optB86b-vdW run on bilayer of α-In2Se3-type Ga2S3 (fourfold side down) midway between AbBcA BaAcB and AbBcA CbBaC stacking, registry given bottom first, anions in caps (remark: not checked against measurements; sensitive to the choice of valence shells) finished: energy relative to AbBcA BaAcB stacking = 15.77 meV per unit cell, vertical distance between the nearest atomic planes of adjacent layers = 3.214 Å
LDA run on bilayer of α-In2Se3 (fourfold side down) in AbBcA AcCbA stacking, registry given bottom first, anions in caps (remark: not checked against measurements; rough, as the gap is nearly or fully closed; a layer's own planes slip at some shifts, so it may keep its form only by symmetry) finished: energy relative to AbBcA BaAcB stacking = 93.00 meV per unit cell, vertical distance between the nearest atomic planes of adjacent layers = 3.729 Å, electrostatic potential jump from the vacuum below to the vacuum above = -1978.7 mV